1. Ag4Al (Immm): WC DOS within ~0.2 eV of EF 0.242 states/eV per atom
2. TiNbSi (P4/nmm): DFT-HSE06 DOS within ~0.2 eV of EF 0.398 states/eV per atom
3. Ba3InO (Pm-3m): BLYP DOS within ~0.2 eV of EF 1.005 states/eV per atom
4. PdCuZn4 (C2/m): r2SCAN+D3(BJ)-ATM DOS within ~0.2 eV of EF 0.260 states/eV per atom
5. Ti2Co2Cu (Immm), cell parameters taken from Ti2Co2Al: DFT-r2SCAN DOS within ~0.2 eV of EF 1.029 states/eV per atom
6. Ti2InB6 (R-3m): DFT-PBEsol DOS within ~0.2 eV of EF 0.203 states/eV per atom, shear modulus (VRH average) 170.8 GPa, Hill-averaged Young's modulus 407.9 GPa, elastic stiffness c11 522.7 GPa, elastic stiffness c12 117.5 GPa, elastic stiffness c13 93.50 GPa
7. Pb2BiNbO6 (P4/mmm): MGGAC DOS within ~0.2 eV of EF 0.180 states/eV per atom
8. Sc4ZrO4 (I4/m), on the lattice of Sc4ZrN4: DFT-PBEsol DOS within ~0.2 eV of EF 0.499 states/eV per atom